Crystal  System  Method  Remark  Isotropic ¹¹B hyperfine coupling constant [MHz]  Dipolar hyperfine coupling T of ¹¹B (A∥ = a_iso + 2T) [MHz]  Site spin magnetisation (Voronoi-cell integration) [electrons]
c-BN  point defect Mn_B, charge 0, spin 2, about D2d symmetry, nucleus: B with 4 N at 1.54 to 1.58 Å, 2.6 Å from the atom with the most spin, mean of 8 alike  DD-PBE0 on HSE06 geometries  the ground state is unsure  3.52  1.37  0.014